Computed values

| compound | space group | functional | C44 [GPa] | C55 [GPa] | C66 [GPa] | C15 [GPa] | C25 [GPa] | C35 [GPa] |
|---|---|---|---|---|---|---|---|---|
| NH4BAsO4F | Cc | r2SCAN+rVV10 | 23.9 | 24.1 | 35.8 | 2.1 | -1.3 | -1.3 |